Simulation summary

[DFT (PBEsol)] MgSc4Zr (P4/mmm) (remark: without LO-TO splitting): top optical phonon = 241 cm⁻¹